Computed values

With AM05, we obtain for orthorhombic NbWCN (Amm2, orthorhombic) a calculated VBM–CBM gap of 0.00 eV.
With DFT-PBEsol, we obtain for trigonal CaNi<sub>2</sub>LiZn<sub>2</sub> (P-3m1, trigonal) a min. optical phonon freq. at Γ (imag. as negative) of 56.51 cm⁻¹.
Calculations on orthorhombic ordered In<sub>0.5</sub>Ga<sub>0.5</sub>BN<sub>2</sub> (Amm2, orthorhombic) with vdW-DF-C09 yield a calculated VBM–CBM gap of 2.01 eV.
With DFT-PBEsol, we obtain for cubic Mn<sub>2</sub>OsSn (F-43m, cubic) (in the Mn<sub>2</sub>FeSn lattice) (remark: doubtful; without LO-TO splitting) a highest Γ-point phonon frequency of 278 cm⁻¹.